Simulation summary

In-Bi compound In₂Bi (P6/mmm) by PET-OMAD-S (machine-learned potential) (remark: without LO-TO splitting) → top optical phonon 107 cm-1
tantalum niobium nitride (Ta₃Nb₄N₇) (I4mm) by PBE → volume 11 Å³/atom
gallium aluminum nitride (Ga₃AlN₄) (Cm), +1% biaxial strain parallel to (100) by PBE → hole mass (harmonic mean over directions) 0.468 m_e, energy relative to the unstrained cell 2.797 meV/atom, mean in-plane stress, positive in tension 3.962 GPa
Co-Cu-Sn compound CoCu₂Sn (P4mm) by PET-OMat-S (machine-learned potential) (remark: without LO-TO splitting) → top optical phonon 207 cm-1
cadmium silver antimonide (CdAg₄Sb₂) (R3̄m) by PET-MAD-S 1.6 (machine-learned potential) (remark: without LO-TO splitting) → top optical phonon 137 cm-1
Cd₂AsI (P3m1), strained +3% in shear between [0001] and [11̄00] by revPBE+D3 → lowest optical phonon at the zone centre (negative if imaginary) 30.14 cm⁻¹
silicon-I by GFN1-xTB (tight binding) → Vickers hardness (empirical estimate) 7.066 GPa, longitudinal speed of sound in a polycrystal 8.307 km/s, transverse speed of sound in a polycrystal 4.697 km/s, elastic Debye temperature 555.1 K; vs measured: Vickers hardness = 1100 kgf/mm², longitudinal speed of sound = 9 km/s (anisotropic), transverse speed of sound = 5845 m/s (diamond, 298 K), Debye temperature = 658 K (value at 0 K)
zirconium diselenide, sheet by PBEsol → electron affinity 5.6 eV
GeSb₂SeTe₃, sheet by HSE06 (remark: doubtful) → electron affinity 4.7 eV
Al3P2As (P3m1) by GFN1-xTB (tight binding) → volume 21 Å³/atom
Mn-Fe-Ga compound MnFe₆Ga₆ (Immm) by PBE → net moment 1.2 μB/atom
In2Al2P3As (Amm2) by PBE → volume 24 Å³/atom